Computed values

According to r2SCAN + transition-state theory, interstitial H in amorphous InGaZnO4 (168-atom sample no. 8) (remark: a learned potential made the glass; the activation energy is too high, to judge by measurements; corrected for the glass's own relaxation) has a diffusion activation energy of the defect (charge state +1, 100–400 °C) of 1.22 eV and a base-10 logarithm of the diffusivity prefactor D$_{0}$ in cm²/s in the +1 charge state, 100–400 °C of -2.5.